{"formula": "ZrGeSi4N8", "sg": "No. 6", "xc": "GFN1-xTB (tight binding)", "remark": "doubtful: the cell and its end members may not have kept one structure", "energy of mixing from GeSi2N4 and ZrSi2N4 in the P21/m structure [meV/atom]": -139.7}